r2SCAN+rVV10 gives CuMn3Ni4 (Fmm2, no. 42) (remark: doubtful: it includes the strain energy of another functional's geometry) an energy of mixing from NiCu and NiMn in the Pmmn structure of -293.5 meV/atom.
PET-OMat-S (machine-learned potential) predicts that CuMnNi2 (C2/c, no. 15) (remark: not the ground state; doubtful: the cell and its end members may not have kept one structure) has an energy of mixing from NiCu and NiMn in the Pmmn structure of -4.463 meV/atom.
DFT (r2SCAN) predicts that Cu3MnNi4 (Fmm2, no. 42) (remark: doubtful: the cell and its end members may not have kept one structure) has an energy of mixing from NiCu and NiMn in the Pmmn structure of -130.8 meV/atom.